Simulation summary

Task: estimate the PBE+D3(BJ) result for GaAuSeTe in R3m.
Answer: crystallographic density Dx 7.851 g cm⁻³, average distance from each atom to its closest neighbor 2.536 Å and lattice parameter a 3.762 Å

Q: What does PW91 give for a freestanding sheet of Bi2PbTe4?
A: The ionisation energy is 5.5 eV.